Calculated properties

[r²SCAN] In5NPSb3 (Cm): ρ = 5.772 g/cm³, avg. NN distance r_NN = 2.519 Å, unit-cell edge length a = 22.78 Å, b = 4.297 Å, unit-cell parameter c = 5.995 Å, lattice angle β of the conventional cell = 105.1 degrees